{"formula": "c-[C(C(C)(CH3))CHCHC(CO)CHCH]* → c-[C(C(C)(CH3))CHCHC(C)CHCH]* + O* on Ru(10-11)", "xc": "r²SCAN+rVV10//rev-vdW-DF2", "remark": "not checked against measurements", "reaction energy at infinite separation of the adsorbed species [eV]": -0.46}
{"formula": "reaction MoO2(acac)2* → MoO2(acac)* + acac* on Mo(111)", "case": "acac: acetylacetonate", "xc": "r²SCAN+rVV10//rev-vdW-DF2", "remark": "this method puts whole depositions too far uphill", "reaction energy at infinite separation of the adsorbed species [eV]": -1.45}
{"formula": "amorphous SiO2 with 4.1 OH per nm²", "case": "reaction O-[C5H13O2Si]* + RuCp2 → O-Ru(C5H5)* + [C5H13O2Si]C5H5 (RuCp2 = bis(cyclopentadienyl)ruthenium) at a full inhibitor layer of trimethoxy(propyl)silane (bound by Si(nPr)(OMe)3 + H* → SiC5H13O2* + CH4O; 2.8 per nm²), less one molecule per cell,, 1.45 nm² cell", "xc": "optB88-vdW//r²SCAN+rVV10", "remark": "not checked against measurements; one patch of a glass that a learned potential made; the slab has a lower form", "ΔE, separated reactants → adsorbed products [eV]": 2.52}